Calculated properties

tetragonal V7Ir (#139)
functional: HSE06
N(E) within ~0.2 eV of EF: 0.655 states/eV per atom

Hf2V3Rh (R-3m), -0.5% biaxial strain in the (0001) plane
functional: r2SCAN
lattice parameter a: 5.107 angstrom
lattice parameter c: 12.78 angstrom
crystal density: 10.58 g/cc
⟨dNN⟩: 2.707 angstrom
distance from hafnium to the closest atom in its first coordination shell: 2.996 angstrom
maximum first-shell Hf–neighbour separation r_max: 3.192 angstrom